Computed values

We ran BEEF-vdW on Nb₂Fe₃Co in P6₃/mmc and found that its mean density of states in a window of roughly ±0.4 eV centred on EF is 1.387 states/eV per atom, its spin polarisation of the electronic states near the Fermi level is -9.43 % and its largest on-site spin moment is 1.785 μB.

We ran HSE on As substituting for P in V3P in Pm-3n (1 in 8) and found that its mean density of states in a window of roughly ±0.4 eV centred on EF is 0.388 states/eV per atom.

We ran GGA-PBEsol on neutral antisite Au on the Pd sublattice in YPdAuIn in F4̄3m (32-atom supercell) and found that its mean density of states in a window of roughly ±0.4 eV centred on EF is 0.481 states/eV per atom.

We ran GGA-PBEsol on neutral antisite Ni on the Fe sublattice (site 2 of 6) in Fe₆CoPtNi₄ in Cm (36-atom supercell) and found that its mean density of states in a window of roughly ±0.4 eV centred on EF is 0.956 states/eV per atom, its spin polarisation of the electronic states near the Fermi level is -29.31 %, its net spin magnetic moment per cell is 57.72 μB and its largest on-site spin moment is 2.717 μB.

When La₃GaO in C2/m is calculated with r2SCAN+D3(BJ)-ATM, the mean density of states in a window of roughly ±0.4 eV centred on EF is 0.813 states/eV per atom.

We ran HSEsol on a neutral Sc-on-Sn antisite (5-fold site) in Ba2ScPd4Sn3 in P-4m2 (30-atom cell) and found that its mean density of states in a window of roughly ±0.4 eV centred on EF is 0.489 states/eV per atom.

When a Mn-on-Ni substitution in YRh₂NiB in P2/m (substitution level 1/6) is calculated with v2-sregTM, the mean density of states in a window of roughly ±0.4 eV centred on EF is 0.346 states/eV per atom, the spin polarisation of the electronic states near the Fermi level is -5.41 %, the net spin magnetic moment per cell is 2.11 μB and the largest on-site spin moment is 1.421 μB.

When a La-on-Sr substitution in SrYNi₂Ge₄ in C2 (substitution level 1/4) is calculated with HSE, the mean density of states in a window of roughly ±0.4 eV centred on EF is 0.306 states/eV per atom.